Calculated properties

GaAs (F-43m) with Zr on 6.25% of the Ga sites (1.4×10²¹ cm⁻³), periodic array of neutral dopants, at the undoped r2SCAN lattice, no spin-orbit coupling | HSE06 on r²SCAN geometries (remark: not checked against measurements) | centroid of the lowest minority-spin Zr d-derived conduction-band level above the VBM: 2.20 eV | bottom of the lowest-lying minority-spin zirconium d band in the conduction band above the valence-band edge: 2.14 eV | minority-spin lowest Zr d band top in the conduction band, referenced to the valence band maximum: 2.25 eV | filling of the lowest minority-spin Zr d level in the conduction band: 0.0 % | localisation on the Zr atom of the lowest minority-spin Zr d band in the conduction band: 43 %